compound, system, functional, remark, ²⁷Al nuclear quadrupole coupling constant (NQCC) [MHz], spin-up minus spin-down electron count in the atom's Voronoi cell [electrons]
α-alumina, "Al-site Sn, charge 0, spin 1/2, about C3 symmetry, nucleus: Al with 6 O at 1.85 to 1.97 Å, 3.67 Å from the atom with the most spin, mean of 3 alike", r²SCAN on HSE06 geometries, this charge is never the stable one, 2.16, 0.001